First-principles data

PBEsol run on hexagonal Ba₃Mg₃In₂Ge in #189 finished: lattice parameter a = 8.447 Å, unit-cell parameter c = 4.573 Å, mass per unit volume = 4.626 g/cm3, avg. NN distance r_NN = 3.216 Å, average nearest-neighbor distance around Ge (CN = 9) = 3.140 Å